Simulation summary

r2SCAN meta-GGA run on Ca3(BH4)3(BO3) (calcium borohydride borate) (space group No. 36) finished: formation enthalpy = -1.1 eV/atom
r2SCAN meta-GGA run on Cu1 Mg2 O3 (space group No. 12) finished: formation enthalpy = -2.2 eV/atom
r2SCAN+rVV10 run on AgCrP2S6 (silver chromium thiophosphate) (space group No. 13) finished: formation enthalpy = -0.5 eV/atom
r2SCAN+rVV10 run on Sb2TeS2 (space group R3m) finished: formation enthalpy = -0.2 eV/atom
r2SCAN meta-GGA run on Be2 F8 K2 Sr1 (space group No. 166) finished: formation enthalpy = -3.6 eV/atom
r2SCAN+U run on szomolnokite (FeSO4·H2O) finished: formation enthalpy = -1.5 eV/atom [observed: formation enthalpy -1243.7 kJ/mol for FeSO4(H2O) (298 K)]
r2SCAN meta-GGA run on Sr2TiSnO6 (space group C2/m) finished: formation enthalpy = -3.0 eV/atom
r2SCAN meta-GGA run on Al2 Bi2 O7 Sr1 (space group No. 155) finished: formation enthalpy = -2.4 eV/atom
r2SCAN meta-GGA run on K2 O3 Pb2 (space group No. 199) finished: formation enthalpy = -1.4 eV/atom
r2SCAN+U run on K2FeF4 (space group I4/mmm) finished: formation enthalpy = -2.8 eV/atom
r2SCAN meta-GGA run on ThCr2Si2-type BaRh2As2 finished: formation enthalpy = -0.9 eV/atom
r2SCAN meta-GGA run on O6 Te1 Tl6 (space group No. 148) finished: formation enthalpy = -0.9 eV/atom